Computed values

Crystal	Functional	Computed VBM–CBM gap [eV]
cubic Laves phase NbCr2	r²SCAN	0.00